First-principles data

HSE06 predicts that the (110) facet of monoclinic Ba2O7V2 (C2/m) (18.5 Å slab) (remark: doubtful: the cells may differ in a second way, such as a distortion that only some of them made, so their differences needn't come from the stated change) has a surface energy per unit area of 0.4 J m⁻².
BEEF-vdW predicts that the (10-10) facet of trigonal NiPdSn2 (P-3m1) (13.9 Å slab) (remark: doubtful: it includes the strain energy of another functional's geometry) has a surface energy per unit area of 1.0 J m⁻².
rev-vdW-DF2 predicts that the (101) surface of Y5RuCu4 (P4/mmm) (10.0 Å film) (remark: doubtful: it includes the strain energy of another functional's geometry) has a surface energy per unit area of 1.6 J m⁻².
PET-OMat-S+D3(BJ) (machine-learned potential) gives the (010) facet of monoclinic NdO2 (C2/m) (8.0 Å slab) a surface energy per unit area of 1.3 J m⁻².